| crystal | symmetry | case | functional | remark | result |
|---|---|---|---|---|---|
| Y3Tl5 | Cmcm | r2SCAN structure, axes b < a < c | PBEsol + Boltzmann transport with a constant mean free path | the same calculation in r2SCAN missed its lab check | apparent carrier concentration from the magnitude of the mean Hall coefficient at 295 K 3.11 ×10²² cm⁻³; Hall mobility per nm of mean free path at 295 K 0.852 cm²/Vs |
| RuAl | Pm-3m | free-standing 0.75 nm thick (100) film, 5 atomic layers, both faces Al-terminated, with 5.6 N atoms/nm² adsorbed in an ordered layer on the top face | RPBE on rescaled r2SCAN geometries | this method missed its lab check on elements' work functions | work function Φ averaged over both faces 3.73 eV |
| layered hexagonal (held flat) AlN with Mg on 16.7% of the cation sites and V on 8.33% of the cation sites | - | stress-free, one quasi-random Al36Mg8V4N48 cell | GGA-PBEsol | the same calculation in HSE06 missed its lab check | calculated band gap (counting any defect levels) 0.08 eV |
| one Nb atom on free-standing graphene with a four-atom vacancy (one C plus its three nearest neighbours removed) whose 6 rim atoms each carry one H | - | - | rev-vdW-DF2 on r2SCAN+rVV10 geometries | the same calculation in r2SCAN+rVV10 missed its lab check | ΔETS for atom permeation, referenced to the gas-phase atom -3.13 eV; ETS for penetration vs. adatom on the pristine sheet -1.66 eV |
| gas-phase dissociation BCl2(NEt2) → BCl(NEt2) + Cl | - | - | PBE0-D3(BJ)//ωB97X-D3(BJ) | not checked against measurements | BDE(0 K) 5.09 eV |
| AlN | - | N(Al), charge +3, spin 1/2, about Cs symmetry, nucleus: N with 3 N at 1.31 to 1.38 Å, part of the defect, 2.82 Å from the atom with the most spin | PBEsol on HSE06 geometries | - | isotropic part of the nitrogen-14 hyperfine tensor 1.51 MHz; nitrogen-14 anisotropic hyperfine parameter (A∥ − a)/2 0.53 MHz; e²Qq/h (¹⁴N) 0.19 MHz; ∫(ρ↑ − ρ↓) dV over the atom's Voronoi cell 0.012 electrons |
| Cr_W defect in a free-standing 2H-WSe2 monolayer | - | - | HSE | such values missed their lab check | trap level Et − Ev (+1/0) -0.18 eV; trap depth Ec − Et (+1/0) 2.25 eV; (+1/0) transition level referenced to vacuum -5.65 eV; trap level Et − Ev (0/-1) 1.50 eV; trap depth Ec − Et (0/-1) 0.57 eV; (0/-1) transition level referenced to vacuum -3.97 eV |
| cubic SiC | F-43m, #216 | O_C at the Si core of the 30° Shockley partial dislocation, Burgers vector 1/6⟨112⟩, line along ⟨110⟩, glide plane (111), core structure: glide set, with its core atoms paired along the line, one defect per 12.3 Å of line | r²SCAN | this method missed its lab check in Si | Eb to the dislocation (q = +2, Eb > 0 attractive) 0.44 eV; Eb to the dislocation (q = +1, Eb > 0 attractive) 0.67 eV; Eb to the dislocation (q = 0, Eb > 0 attractive) 1.11 eV |
| GaN | - | N(i), N↑ − N↓ equivalent to 1 μB at q = +2 and 2 μB at q = +1 | DD-r2SCAN | such values missed their lab check | ΔE_rel at q = +2, initial geometry q = +1 0.86 eV; S (q = +2, from the q = +1 geometry) 23; energy of the effective phonon mode at charge +2, 1D configuration coordinate for the +2/+1 transition 33 meV; ΔE_rel at q = +1, initial geometry q = +2 1.12 eV; S (q = +1, from the q = +2 geometry) 27; energy of the effective phonon mode at charge +1, 1D configuration coordinate for the +2/+1 transition 39 meV |
| single gas-phase pair of neutral C and S atoms | - | lowest-lying state found, classical elastic scattering, repulsive part of the interaction, vs. relative kinetic energy | scalar-relativistic Hartree-Fock | not checked against measurements | cross section for momentum transfer at an energy of 100 eV 2.01 Å²; cross section for momentum transfer at an energy of 300 eV 1.02 Å²; cross section for momentum transfer at an energy of 1000 eV 0.409 Å² |
| orthorhombic TiSi2 | Fddd, #70 | C54 phase, b < a < c, (001)[010] shear, all other stress components relaxed | r²SCAN | not checked against measurements; approximate; only a few wavevectors were tested | ideal strength (true stress, limited by elastic instability) 21.4 GPa; engineering shear strain at the onset of instability 22.1 % |
| reaction Rh(cod)(Cp)* → Rh(cyclo[CCHCHCHCH])(cod)* + H* on Rh(111) precovered with 5.7 NH per nm² | - | 1.57 nm² cell, cod: 1,5-cyclooctadiene | optB88-vdW//rev-vdW-DF2 | the same calculation in rev-vdW-DF2 missed its lab check on clean surfaces' barriers; it binds differently on the clean surface | transition-state destabilization relative to the clean surface, both energies referenced to the gas (positive = less stable) 0.77 eV |